Calculated properties

ZnCl2 (Pna21) | r2SCAN+rVV10 (remark: without LO-TO splitting) | highest optical phonon frequency at Γ: 315 cm-1
C8H8CuN6O4 (P21/c), N 1s core level | HSE06 | electron binding energy with the valence band edge E<sub>v</sub> taken as zero: 397.66 eV